{"formula": "Ba4 Ge1 I2 Te1", "sg": "P2/m, no. 10", "case": "Sb-on-Ge substitution, on 1 of 4 sublattice sites", "xc": "r2SCAN+D3(BJ)+SOC", "remark": "doubtful: it includes the strain energy of another functional's geometry", "ΔE_sub [eV]": -1.68}
{"formula": "cadmium tin diphosphide chalcopyrite", "case": "Ca-on-Cd substitution, on 1 of 8 sublattice sites", "xc": "r²SCAN", "unit cell dimension a [angstrom]": 5.988, "unit-cell edge length c [angstrom]": 11.58, "average of the 4 shortest interatomic distances from the doping site [angstrom]": 2.736, "per-atom volume change ΔV/V0 [%]": 1.724}
{"formula": "YRu2GeP", "sg": "I4mm", "case": "Ni substituting for Ru, 1 in 10", "xc": "SG4", "average DOS within approximately ±0.4 eV of the Fermi level [states/eV per atom]": 0.421}
{"formula": "BaAuO2 (barium gold oxide)", "sg": "C2/m, no. 12", "xc": "TM", "V/N [A^3/atom]": 23.0}